| Formula | Symmetry | System | Functional | Result |
|---|---|---|---|---|
| Li3As | P63/mmc | - | r2SCAN meta-GGA | vibrational Helmholtz free energy at 50 K 50 meV per atom; vibrational Helmholtz free energy at 100 K 48 meV per atom; vibrational Helmholtz free energy at 200 K 37 meV per atom; vibrational Helmholtz free energy at 298 K 16 meV per atom; vibrational Helmholtz free energy at 600 K -85 meV per atom; vibrational Helmholtz free energy at 1000 K -278 meV per atom |
| BaP8 | P-1 | electrons as charge carriers | HSE06 + spin-orbit coupling | S (900 K, doping 1e+18 cm⁻³) -678 uV/K; S (900 K, doping 1e+19 cm⁻³) -481 uV/K; S (900 K, doping 1e+20 cm⁻³) -287 uV/K; S (900 K, doping 1e+21 cm⁻³) -119 uV/K |